First-principles data

| Compound | Space group | Case | Theory | Electron affinity [eV] |
|---|---|---|---|---|
| barium hafnium selenide (BaHfSe3) | Cmcm | (010) surface plane, d_slab = 10.7 Å | optB88-vdW | 3.82 |
| HfSTe | P21/m | nanosheet, 2-layer | r2SCAN+D3(BJ) | 4.91 |